DFT results

| Compound | Space group | Case | Functional | V/N [Å^3/atom] |
|---|---|---|---|---|
| CdInF3 | Pm-3m, cubic | - | HSE06 | 18 |
| SnPt5 | C2/m, monoclinic | - | PET-MAD-S 1.6 (machine-learned potential) | 16 |
| Al3Mn | Pm-3m, cubic | at p = 12 GPa | r2SCAN | 13 |
| MoWSSe3 | P3m1, trigonal | - | r2SCAN+rVV10 | 20 |